First-principles data

Within r²SCAN on r²SCAN+rVV10 geometries, a surface Ru atom (bonded to 9 Ru, and to Al of the adsorbate; level with the adsorbate-free surface's top heavy atom; one of 2 alike) beside reacted AlHMe2 (split into CH4Al (on Ru) and CH3 (on Ru)) on pristine Ru(0001) (adsorbed at an areal density of 0.99/nm²) (remark: other products may be lower) is found to have a ground-state partial charge on Ru from Bader analysis of -0.39 e and a net Bader charge of the core-ionized ruthenium atom, core-hole charge included of -0.60 e. A surface Ru atom (bonded to H, 6 Al and 4 Ru, and to C of the adsorbate; 0.1 Å above the adsorbate-free surface's top heavy atom; one of 2 alike) beside intact adsorbed (2,4-dimethylpentadienyl)(ethylcyclopentadienyl)ruthenium on clean RuAl(110) (adsorbed at an areal density of 1.00/nm²) was studied in r²SCAN on r²SCAN+rVV10 geometries (remark: partly dissociated, with a bond stretched by over 18%), where its ground-state partial charge on Ru from Bader analysis equals -1.69 e and its net Bader charge of the core-ionized ruthenium atom, core-hole charge included equals -1.53 e.